DFT results

Al2SnO5 (#63) by r²SCAN -> magnetic moment 0.00 μB per atom